With r2SCAN+rVV10, we obtain for a 2-atom Bi cluster on bare TiC(100) (lowest flat-lying form) a minimum Bi–Bi distance within the cluster of 3.02 angstrom, a shortest distance to a surface C atom of 2.26 angstrom, a net Bader charge of the cluster of 0.29 e, a m_s of the cluster (Hirshfeld, net) of 0.0 μ_B and a cluster–support adhesion energy, E_adh (gas-phase cluster fixed in the adsorbed geometry as reference, positive for binding) of 3.75 eV.